We ran r2SCAN+rVV10 on N2H4 adsorbed on bare Mo(110) (coverage 0.89 per nm², intact) and found that its shortest bond from adsorbate N to surface Mo is 2.29 Å, its largest change in N-N bond length on adsorption is 0.025 Å and its largest change in N-H bond length on adsorption is 0.009 Å. When Te_S in free-standing monolayer 2H-MoS₂ is calculated with HSE06 (remark: such sites, shapes and spins missed their lab check), the net spin moment (charge 0) is 0.0 μB, the distance from the Te atom to its nearest neighbour, Mo (charge 0) is 2.69 Å and the Bader charge of the Te atom (charge 0) is -0.10 e. We ran ωB97M-V//ωB97X-D3(BJ) on gaseous CuCp(py) (name: (cyclopentadienyl)(pyridine)copper) (remark: not checked against measurements) and found that its vertical electron affinity is 0.13 eV, its adiabatic electron affinity is 0.51 eV and its anion vertical detachment energy is 0.75 eV. We ran ωB97X-D3(BJ) on gaseous CF3CO (name: trifluoroacetyl radical) and found that its highest Hirshfeld spin population on one C atom is 0.54 and its Hirshfeld spin population on the O atom is 0.27. We ran ωB97M-V//ωB97X-D3(BJ) on the I-loss channel forming GaHI⁻ in DEA to gaseous GaHI₂ (remark: not checked against measurements) and found that its thermochemical threshold energy at 0 K is 0.71 eV. When gaseous SnMe3(SiH3)⁻ (doublet, anion of: trimethyl(silyl)tin) is calculated with ωB97X-D3(BJ) (remark: the ion is at best metastable), the Hirshfeld charge on the Sn atom is 0.21 e, the least positive Hirshfeld charge on one methyl ligand is -0.28 e, the most positive Hirshfeld charge on one methyl ligand is -0.25 e, the Hirshfeld charge on the silyl ligand is -0.44 e, the Hirshfeld spin population on the Sn atom is 0.37 and the lowest Hirshfeld spin population on one methyl ligand is 0.01. We ran RPBE//rev-vdW-DF2 on SiH2N(C(CH3)(NCH3))(CH3) adsorbed on Ni(111) (remark: the same calculation in rev-vdW-DF2 missed its lab check) and found that its formation energy (against CH4(g), NH3(g), SiH4(g) and H2(g)) is 4.55 eV. When CaPt5 (space group P6/mmm) (r2SCAN structure) is calculated with PBEsol, the ballistic conductance per area (across the (0001) plane) is 0.722 ×10¹⁵ S/m², the ballistic conductance per area (across the (10-10) plane) is 0.521 ×10¹⁵ S/m², the ballistic conductance per area (across the (11-20) plane) is 0.531 ×10¹⁵ S/m² and the ballistic conductance per area (across the (10-11) plane) is 0.710 ×10¹⁵ S/m². We ran PBEsol on the band of the symmetric N-H stretch of NH2 bonded to Si (one mode per cell) at the reacting site after the step N-H* + MoF6 → N-MoF5* + HF on β-Si₃N₄(0001) with NH₂ and NH coverages of 6.0 and 6.0 nm⁻² (1.5 nm² surface cell) (remark: not checked against measurements; the product may have lower forms) and found that its infrared intensity (per cell, field normal to the surface) is 3.5 km/mol. We ran r2SCAN on HfO₂:Y (Pca2₁, 6.25% cation-site substitution, 1.56% of O sites vacant for charge balance) ((111) film, -2% biaxial strain, one Hf₃₀Y₂O₆₃ SQS) (remark: not checked against measurements) and found that its lattice constant a is 5.209 Å, its lattice constant b is 5.012 Å and its lattice constant c is 5.067 Å. When a Zn atom (bonded to 4 O at 1.93 to 2.15 Å) in amorphous InGaZnO4 (defect-free, quenched sample 2) is calculated with HSE06 on r2SCAN geometries (remark: such values missed their lab check; a learned potential made the glass; the sign means little, as η is near 1), the quadrupole coupling C_Q of ⁶⁷Zn is -24.9 MHz. When the reaction Al(acac)(CH3)* → Al(acac)* + CH3* on Rh(111) (acac: acetylacetonate) is calculated with r2SCAN+rVV10//rev-vdW-DF2 (remark: the same calculation in rev-vdW-DF2 missed its lab check; the slab's lower magnetic state isn't used), the activation barrier from the adsorbed reactant is 0.72 eV. When the reaction SiF2I* → SiF2* + I* on Si/Ti-terminated C54-TiSi2(131) (axes a < b < c) is calculated with RPBE//rev-vdW-DF2 (remark: not checked against measurements), the reaction energy (each species adsorbed separately) is -0.54 eV. When site-exchange disorder in PtSi (space group Pnma, no. 62) (long-range order parameter S = 0.90, with 1 fully ordered and 0 fully disordered, static lattice, directionally averaged) is calculated with PBEsol + Kubo-Greenwood (remark: not checked against measurements; the perfect host distorts too; part may come from the host's own distortion), the residual resistivity is 120 μΩ cm. We ran r2SCAN on a single layer of NbOI₂-type NbOBr₂ (subjected to +1% biaxial strain, after structural optimization of a polar input geometry) (remark: the same calculation in r2SCAN+rVV10 missed its lab check) and found that its polar displacement of the metals along the metal-oxygen chain axis is 0.162 Å. We ran transition-state theory with Eckart tunneling on ωB97M-V//ωB97X-D3(BJ) on the gas-phase reaction WF6 + Si(OCH3)(OSiH3)3 → W(OSi(OSiH3)3)F5 + CH3F (second reactant: a molecular model of a methoxy group; surface modeled: silica) (remark: not checked against measurements) and found that its log10 of the reaction probability per collision (100 °C, high-pressure limit) is -36.7, its log10 of the reaction probability per collision (200 °C, high-pressure limit) is -30.3, its log10 of the reaction probability per collision (300 °C, high-pressure limit) is -26.1 and its log10 of the reaction probability per collision (400 °C, high-pressure limit) is -23.1. When a polar o-phase (Pca21) Hf₀.₅Zr₀.₅O₂ (001) film with 12 layers of metal ions and vacuum on both sides (spontaneous polarization along c, Hf/Zr/Hf/Zr plane sequence, 2 H₂O/26 Å² adsorbed on each face, 1 H⁺/26 Å² shifted from the + face to the − face) is calculated with r2SCAN+rVV10 (remark: not checked against measurements), the mean bond length in cation layer 7 (counted from the polarization's positive face) is 2.140 Å, the mean bond length in cation layer 8 (counted from the polarization's positive face) is 2.140 Å, the mean bond length in cation layer 9 (counted from the polarization's positive face) is 2.140 Å, the mean bond length in cation layer 10 (counted from the polarization's positive face) is 2.139 Å, the mean bond length in cation layer 11 (counted from the polarization's positive face) is 2.140 Å and the mean bond length in cation layer 12 (counted from the polarization's positive face) is 2.138 Å. When the gas-phase reaction Hf(CH3)2Cp2 + Si(OH)(NH2)3 → Hf(OSi(NH2)3)(CH3)Cp2 + CH4 (second reactant: a molecular model of a silanol on nitride; surface modeled: silicon nitride) is calculated with r2SCAN-D4//ωB97X-D3(BJ) (remark: not checked against measurements), the reaction enthalpy at 298 K is -195.6 kJ/mol. When the transition state of the gas-phase reaction HCl + SiH3OSiOSiH3 → SiHCl(OSiH3)2 (singlet path; second reactant: a molecular model of a twofold Si, which is a silylene; surface modeled: silica) is calculated with ωB97X-D3(BJ), the magnitude of the imaginary frequency is 1102 cm-1 and the total Hirshfeld charge on the first reactant's atoms is -0.17 e. We ran PBE0-D3(BJ)//ωB97X-D3(BJ) on gaseous MgMe(OH) (name: hydroxo(methyl)magnesium) (remark: not checked against measurements) and found that its vertical ionization energy is 9.54 eV, its adiabatic ionization energy is 8.92 eV, its adiabatic electron affinity is 0.27 eV and its anion vertical detachment energy is 0.69 eV. We ran r2SCAN+rVV10 on GaN (wurtzite), Mg content 16.7% and Hf content 16.7% of cation sites (zero external stress, random alloy modelled by one Ga₃₂Mg₈Hf₈N₄₈ SQS) and found that its density is 6.460 g/cm³, its effective polar phonon frequency (perpendicular to c) is 532 cm-1 and its effective polar phonon frequency (along c) is 472 cm-1. When the transition state for the oxidative addition reaction IrCl(CO)₂ + NH₃ → IrH(NH₂)Cl(CO)₂ in the gas phase (reaction path with spin multiplicity 1) is calculated with ωB97X-D3(BJ), the magnitude of the imaginary frequency is 1044 cm-1 and the total Hirshfeld charge on the first reactant's atoms is -0.03 e. We ran harmonic transition-state theory on optB88-vdW//rev-vdW-DF2 on the reaction Ir(EtCp)(cod)* → Ir(cyclo[CCH2CH2CHCHCH2CH2CH])(EtCp)* + H* on Ir(111) precovered with 7.4 O per nm² (1.61 nm² cell, cod: 1,5-cyclooctadiene) (remark: the same calculation in rev-vdW-DF2 missed its lab check on clean surfaces' barriers; includes a transfer of charge that depends on the cell, and is probably overstated; may be too fast, as any rise to the separated fragments isn't counted) and found that its log10 of the forward rate constant in s⁻¹ (200 °C) is 1.5, its log10 of the forward rate constant in s⁻¹ (300 °C) is 3.5 and its log10 of the forward rate constant in s⁻¹ (400 °C) is 4.9. When the gas-phase reaction SiH2(NEt2)2 → SiH(NEt2)2 + H is calculated with PBE0-D3(BJ), the Si-H distance to the leaving ligand in the reactant is 1.491 Å, the total Wiberg-Mayer bond order to the leaving ligand is 0.89, the relaxed force constant of the bond that breaks is 270 N/m, the Bader charge on the leaving ligand in the reactant is -0.69 e and the electronic dissociation energy to unrelaxed fragments is 389 kJ/mol.